DFT results

Within TASK on r2SCAN+rVV10 geometries, a shorted FeCAP made of (001)-oriented Pca21 Hf0.5Zr0.5O2 and (111)-oriented, titanium-terminated TiN electrodes (8 cation planes thick, ordered alloy, rock-salt TiN strained to fit the film, abrupt single-domain model, polarization counted from cubic fluorite, with Nb in place of the metal of the electrode's first plane at its top interface, polarized away from the top interface) (remark: not checked against measurements; the film became distorted at an interface; the reference film became distorted at an interface) is found to have a shift of the top interface's electron barrier from the unmodified interface's of 0.09 eV.